Simulation summary

Compound  Symmetry  Theory  Remark  net magnetic moment μ [Bohr magnetons per atom]  experiment
BaAuSb  P6_3/mmc  PBE  -  0.00  -
LaPtIn  P-62m  r2SCAN  -  0.00  -
Pd13Tl3  P4/mmm  r2SCAN  the magnetic order is undecided  0.03  -
L21 Co2MnGe  -  r2SCAN  -  1.25  saturation moment per atom = 1.33 μB (bulk)
ThCo  Cmcm  PBE  -  0.00  -
W2Se2IBr  P-4m2  HSE06+D3  -  0.00  -
RbSnTeCl  Pmn2_1  r2SCAN  -  0.00  -
La3Cu4Zn4  Immm  r2SCAN  -  0.00  -